Calculated properties

formula & symmetry & system & method & mean outward shift of the defect site's first shell of neighbours [Å] & largest shift of a host atom [Å] \\
\hline
GeSi5N8 & Pm & neutral Ge-on-Si antisite (site 3 of 5), 28-atom cell & PBEsol & 0.071 & 0.080 \\
tetragonal As1 Fe2 Li2 P1 & P4mm & neutral arsenic vacancy, 24-atom supercell & PBEsol & -0.153 & 0.155 \\
monoclinic Ga3 O6 Sc1 & Cm & neutral gallium vacancy (site 1 of 3), 30-atom supercell & PBE & 0.214 & 0.363 \\
trigonal As1 Ga1 In1 P1 & P3m1 & neutral gallium-on-arsenic antisite defect (next to 3 Ga and 1 In), 32-atom supercell & PBE & 0.010 & 0.058 \\
orthorhombic Ge3 Si5 & Amm2 & neutral germanium vacancy (site 1 of 2), biaxially strained by +4.5% in the (001) plane, cell of 32 atoms & PBEsol & -0.231 & 0.299 \\
Be2Zn3Se2Te3 & Cm & neutral Be vacancy (next to 1 Se and 3 Te), 30-atom cell & PBE & 0.008 & 0.091 \\
orthorhombic Re1 Ta1 & Cmmm & neutral rhenium-on-tantalum antisite defect, 32-atom supercell & LDA & -0.021 & 0.035 \\
cubic Cs1 I6 Rb1 Sn1 & F-43m & neutral rubidium vacancy, 36-atom supercell & PBEsol & 0.080 & 0.080 \\
cubic Li1 Pd2 Sn1 & Fm-3m & neutral tin-on-lithium antisite defect, 32-atom supercell & r²SCAN & -0.016 & 0.099 \\
cubic C4 Si1 Sn3 & P-43m & neutral silicon-on-tin antisite defect, 32-atom supercell & PBEsol & -0.213 & 0.213 \\
tetragonal K1 O8 Rb2 Ta1 & I-42m & neutral rubidium vacancy, 24-atom supercell & PBEsol & 0.034 & 0.100 \\
hexagonal Mo1 S4 Ta1 & P-6m2 & neutral sulfur-on-molybdenum antisite defect, 24-atom supercell & PBE+D3(BJ) & 0.049 & 0.078 \\